HSE06+D3(BJ) predicts that the point defect F_{O} (site 1 of 4) in CdO4Sn3 in P21/m (substituted fraction x = 1/16) (remark: doubtful: it includes the strain energy of another functional's geometry) has a substitutional energy of -1.27 eV.
DFT (LDA) gives the point defect La_{Ca} (site 1 of 3) in Ca5P8 in C2/m (substituted fraction x = 1/10) (remark: doubtful: it includes the strain energy of another functional's geometry) a substitutional energy of 0.04 eV.
SevenNet-0 (machine-learned potential) predicts that the point defect Sc_{Y} in AlB2-type Si2Y (substituted fraction x = 1/8) has a substitutional energy of 0.43 eV.
DFT-r2SCAN predicts that S substituting for Se (next to 4 Mo) in NaMo6Se8 in R-3 (1 in 16) has a substitutional energy of -0.34 eV.